Simulation summary

formula; symmetry; case; theory; work function [eV]
6R-CaSi2; R-3m; (11-20) surface, 7.7 Å film; mBEEF; 3.66
(110)-oriented AlNiRuMn surface; F-43m; 8.2-Å-thick slab; HSE06; 4.42